Na2PaNpO6 (P21/c) by DFT-r2SCAN → electron DOS mass mde 25 m_0, CB effective density of states at 300 K 3.2e+21 per cm³, ΔE to next CB (same spin) 0.00 eV, separation between Ec↑ and Ec↓ 0.42 eV, hole effective mass mp* 7.5 m_0, effective hole mass for density of states calculations 4.9 m_0
orthorhombic Li2NpO4 (Pnma) by DFT-r2SCAN → electron DOS mass mde 6.3 m_0, CB effective density of states at 300 K 4e+20 per cm³, ΔE to next CB (same spin) 0.00 eV, effective hole mass for density of states calculations 42 m_0, effective density of states in the valence band at 300 K 6.9e+21 per cm³, ΔE to next VB (same spin) 0.00 eV
tetragonal Li2YAsO (P4/mmm) by DFT-r2SCAN → electron DOS mass mde 0.25 m_0, CB effective density of states at 300 K 3.2e+18 per cm³, energy distance from the lowest conduction band to the next 2.70 eV, hole effective mass mp* 0.16 m_0, effective hole mass for density of states calculations 1.3 m_0, effective density of states in the valence band at 300 K 3.6e+19 per cm³
monoclinic Ag3Cr(PO4)2 (C2/m) by r2SCAN+U → electron DOS mass mde 0.61 m_0, CB effective density of states at 300 K 1.2e+19 per cm³, ΔE to next CB (same spin) 0.79 eV, hole effective mass mp* 5.1 m_0, effective hole mass for density of states calculations 6.6 m_0, effective density of states in the valence band at 300 K 4.3e+20 per cm³
Ba3Ti2VO9 (C2/m) by r2SCAN+U → electron DOS mass mde 2.2 m_0, CB effective density of states at 300 K 8.2e+19 per cm³, ΔE to next CB (same spin) 0.06 eV, hole effective mass mp* 3.5 m_0, effective hole mass for density of states calculations 4.5 m_0, effective density of states in the valence band at 300 K 2.4e+20 per cm³
monoclinic Ba2LaWO6 (P2_1/c) by r2SCAN+U → electron DOS mass mde 0.73 m_0, CB effective density of states at 300 K 1.6e+19 per cm³, ΔE to next CB (same spin) 0.03 eV, separation between Ec↑ and Ec↓ 0.38 eV, hole effective mass mp* 4.3 m_0, effective hole mass for density of states calculations 5.9 m_0
orthorhombic Sr2PdH4 (Pnma) by DFT-r2SCAN → electron DOS mass mde 1.6 m_0, CB effective density of states at 300 K 5e+19 per cm³, energy distance from the lowest conduction band to the next 0.00 eV, hole effective mass mp* 0.98 m_0, effective hole mass for density of states calculations 1.7 m_0, effective density of states in the valence band at 300 K 5.5e+19 per cm³
monoclinic C5H6ClN3 (P2_1/c) by r2SCAN+rVV10 → electron DOS mass mde 4.4 m_0, CB effective density of states at 300 K 2.3e+20 per cm³, energy distance from the lowest conduction band to the next 0.00 eV, hole effective mass mp* 30 m_0, effective hole mass for density of states calculations 16 m_0, effective density of states in the valence band at 300 K 1.7e+21 per cm³
triclinic C9H12CuN4O4 (P-1) by r2SCAN+rVV10 → electron DOS mass mde 20 m_0, CB effective density of states at 300 K 2.3e+21 per cm³, ΔE to next CB (same spin) 0.96 eV, effective hole mass for density of states calculations 17 m_0, effective density of states in the valence band at 300 K 1.7e+21 per cm³, ΔE to next VB (same spin) 0.26 eV
trigonal Ba3Cr2PuO9 (P-3m1) by r2SCAN+U → electron DOS mass mde 8.1 m_0, CB effective density of states at 300 K 5.8e+20 per cm³, ΔE to next CB (same spin) 0.01 eV, hole effective mass mp* 4.2 m_0, effective hole mass for density of states calculations 3.6 m_0, effective density of states in the valence band at 300 K 1.7e+20 per cm³
AcUHfO6 (P-31c) by r2SCAN+U → electron DOS mass mde 11 m_0, CB effective density of states at 300 K 9.7e+20 per cm³, ΔE to next CB (same spin) 0.00 eV, separation between Ec↑ and Ec↓ 0.28 eV, effective hole mass for density of states calculations 25 m_0, effective density of states in the valence band at 300 K 3.2e+21 per cm³
monoclinic Li4CrF6 (P2_1/c) by r2SCAN+U → electron DOS mass mde 22 m_0, CB effective density of states at 300 K 2.5e+21 per cm³, ΔE to next CB (same spin) 1.33 eV, effective hole mass for density of states calculations 25 m_0, effective density of states in the valence band at 300 K 3.2e+21 per cm³, ΔE to next VB (same spin) 0.91 eV
AsS (C2/m) by r2SCAN+rVV10 → electron DOS mass mde 0.74 m_0, CB effective density of states at 300 K 1.6e+19 per cm³, energy distance from the lowest conduction band to the next 0.75 eV, hole effective mass mp* 0.60 m_0, effective hole mass for density of states calculations 1.0 m_0, effective density of states in the valence band at 300 K 2.5e+19 per cm³
trigonal Rb3GdV2O8 (P-3m1) by DFT-r2SCAN → electron DOS mass mde 1.5 m_0, CB effective density of states at 300 K 4.7e+19 per cm³, ΔE to next CB (same spin) 0.00 eV, separation between Ec↑ and Ec↓ 0.12 eV, hole effective mass mp* 5.4 m_0, effective hole mass for density of states calculations 13 m_0
hexagonal Ca3(BO3)P (P6_3/mmc) by DFT-r2SCAN → electron DOS mass mde 2.4 m_0, CB effective density of states at 300 K 9.3e+19 per cm³, energy distance from the lowest conduction band to the next 0.01 eV, hole effective mass mp* 1.7 m_0, effective hole mass for density of states calculations 13 m_0, effective density of states in the valence band at 300 K 1.1e+21 per cm³
Sr2FeN2 (C2/m) by DFT-r2SCAN → electron DOS mass mde 2.4 m_0, CB effective density of states at 300 K 9.3e+19 per cm³, ΔE to next CB (same spin) 0.04 eV, hole effective mass mp* 2.4 m_0, effective hole mass for density of states calculations 3.1 m_0, effective density of states in the valence band at 300 K 1.4e+20 per cm³
rhombohedral CaLaPTe (R3m) by r2SCAN+rVV10 → electron DOS mass mde 1.1 m_0, CB effective density of states at 300 K 2.9e+19 per cm³, energy distance from the lowest conduction band to the next 1.72 eV, hole effective mass mp* 0.58 m_0, effective hole mass for density of states calculations 0.87 m_0, effective density of states in the valence band at 300 K 2e+19 per cm³
MgAl2O4 (R3m) by DFT-r2SCAN → electron DOS mass mde 0.40 m_0, CB effective density of states at 300 K 6.2e+18 per cm³, energy distance from the lowest conduction band to the next 2.39 eV, hole effective mass mp* 6.9 m_0, effective hole mass for density of states calculations 9.3 m_0, effective density of states in the valence band at 300 K 7.1e+20 per cm³
triclinic Cr2Ti4O11 (P-1) by r2SCAN+U → electron DOS mass mde 3.8 m_0, CB effective density of states at 300 K 1.9e+20 per cm³, ΔE to next CB (same spin) 0.00 eV, hole effective mass mp* 29 m_0, effective hole mass for density of states calculations 13 m_0, effective density of states in the valence band at 300 K 1.2e+21 per cm³
monoclinic C2H8AsNO6 (P2_1/c) by r2SCAN+rVV10 → electron DOS mass mde 0.88 m_0, CB effective density of states at 300 K 2.1e+19 per cm³, energy distance from the lowest conduction band to the next 0.00 eV, hole effective mass mp* 16 m_0, effective hole mass for density of states calculations 7.9 m_0, effective density of states in the valence band at 300 K 5.6e+20 per cm³
orthorhombic Cs5Br4Cl (Immm) by r2SCAN+rVV10 → electron DOS mass mde 0.39 m_0, CB effective density of states at 300 K 6e+18 per cm³, energy distance from the lowest conduction band to the next 0.57 eV, hole effective mass mp* 3.0 m_0, effective hole mass for density of states calculations 13 m_0, effective density of states in the valence band at 300 K 1.2e+21 per cm³
triclinic C11H14Ag2I3NS2 (P-1) by r2SCAN+rVV10 → electron DOS mass mde 7.9 m_0, CB effective density of states at 300 K 5.6e+20 per cm³, energy distance from the lowest conduction band to the next 0.01 eV, hole effective mass mp* 3.9 m_0, effective hole mass for density of states calculations 6.2 m_0, effective density of states in the valence band at 300 K 3.8e+20 per cm³
CaO2 (C2/c) by DFT-r2SCAN → electron DOS mass mde 3.7 m_0, CB effective density of states at 300 K 1.8e+20 per cm³, energy distance from the lowest conduction band to the next 0.82 eV, hole effective mass mp* 1.5 m_0, effective hole mass for density of states calculations 1.7 m_0, effective density of states in the valence band at 300 K 5.7e+19 per cm³
ilmenite-type NaNbO3 (R-3) by DFT-r2SCAN → electron DOS mass mde 7.4 m_0, CB effective density of states at 300 K 5.1e+20 per cm³, energy distance from the lowest conduction band to the next 0.20 eV, hole effective mass mp* 4.6 m_0, effective hole mass for density of states calculations 17 m_0, effective density of states in the valence band at 300 K 1.7e+21 per cm³
K4Ti2(PO4)F9 (P21/c) by DFT-r2SCAN → electron DOS mass mde 14 m_0, CB effective density of states at 300 K 1.3e+21 per cm³, energy distance from the lowest conduction band to the next 0.00 eV, hole effective mass mp* 36 m_0, effective hole mass for density of states calculations 16 m_0, effective density of states in the valence band at 300 K 1.6e+21 per cm³
orthorhombic In2TiO5 (Pnma) by DFT-r2SCAN → electron DOS mass mde 0.32 m_0, CB effective density of states at 300 K 4.5e+18 per cm³, energy distance from the lowest conduction band to the next 0.73 eV, hole effective mass mp* 5.3 m_0, effective hole mass for density of states calculations 16 m_0, effective density of states in the valence band at 300 K 1.6e+21 per cm³
tetragonal Mg2RhH5 (P4/nmm) by DFT-r2SCAN → electron DOS mass mde 0.95 m_0, CB effective density of states at 300 K 2.3e+19 per cm³, energy distance from the lowest conduction band to the next 0.00 eV, hole effective mass mp* 2.6 m_0, effective hole mass for density of states calculations 4.6 m_0, effective density of states in the valence band at 300 K 2.5e+20 per cm³
monoclinic Cu2ZrSe2S (C2/m) by DFT-r2SCAN → electron DOS mass mde 1.1 m_0, CB effective density of states at 300 K 2.8e+19 per cm³, energy distance from the lowest conduction band to the next 0.61 eV, hole effective mass mp* 1.1 m_0, effective hole mass for density of states calculations 1.9 m_0, effective density of states in the valence band at 300 K 6.4e+19 per cm³
monoclinic C8H17N3O5 (P2_1) by r2SCAN+rVV10 → electron DOS mass mde 6.6 m_0, CB effective density of states at 300 K 4.3e+20 per cm³, energy distance from the lowest conduction band to the next 0.04 eV, hole effective mass mp* 25 m_0, effective hole mass for density of states calculations 17 m_0, effective density of states in the valence band at 300 K 1.8e+21 per cm³
LiCdScBr6 (P-31c) by r2SCAN+rVV10 → electron DOS mass mde 12 m_0, CB effective density of states at 300 K 1e+21 per cm³, energy distance from the lowest conduction band to the next 0.00 eV, hole effective mass mp* 2.4 m_0, effective hole mass for density of states calculations 3.2 m_0, effective density of states in the valence band at 300 K 1.4e+20 per cm³
cubic Na10EuSn12 (I-43m) by DFT-r2SCAN → electron DOS mass mde 2.7 m_0, CB effective density of states at 300 K 1.1e+20 per cm³, ΔE to next CB (same spin) 0.00 eV, effective hole mass for density of states calculations 25 m_0, effective density of states in the valence band at 300 K 3.2e+21 per cm³, ΔE to next VB (same spin) 0.00 eV
monoclinic Li3FeH7 (Cm) by DFT-r2SCAN → electron DOS mass mde 2.9 m_0, CB effective density of states at 300 K 1.3e+20 per cm³, energy distance from the lowest conduction band to the next 1.81 eV, hole effective mass mp* 13 m_0, effective hole mass for density of states calculations 29 m_0, effective density of states in the valence band at 300 K 3.9e+21 per cm³